DFT results

crystal & symmetry & case & method & Si vacancy formation energy with RPA correction [eV] \\
\hline
V$_2$SiC & P6$_3$/mmc, no. 194 & $\mathrm{v_{Si}}^{0}$ & r2SCAN with the RPA's correction & 1.15 \\